Calculations on SiMe4 adsorbed on bare GaAs(110) (coverage 0.74 per nm², intact) with ωB97M-V//r2SCAN+rVV10 (remark: the same calculation in r2SCAN+rVV10 missed its lab check) yield an energy of adsorption, negative when adsorption is favorable of -0.57 eV. With LAK on r2SCAN geometries, we obtain for a Ga atom (bonded to 5 O; 3.43 Å from the defect) at an O vacancy holding one H (charge +1; as H on metal; the missing O was bonded to 2 In and 2 Ga; nearest metals Ga at 2.1 Å, In at 2.2 Å, Ga at 2.4 Å, In at 2.9 Å and In at 3.4 Å) in amorphous In-Ga oxide (In:Ga = 1:1) (remark: such values missed their lab check; a learned potential made the glass; the structure isn't a minimum in HSE06) a C_Q (e²qQ/h) of ⁷¹Ga of 7.2 MHz.